PET-OMat-S (machine-learned potential) run on Al2RhRu2Mo (P4mm) (remark: without LO-TO splitting) finished: ω_max(Γ) = 337 cm-1
r2SCAN run on Ba2HfSTe2Se (Immm), +1.6% biaxial strain in the (010) plane finished: strain energy = 4.793 meV atom⁻¹, mean in-plane stress σ_∥ (positive = tensile) = 1.481 GPa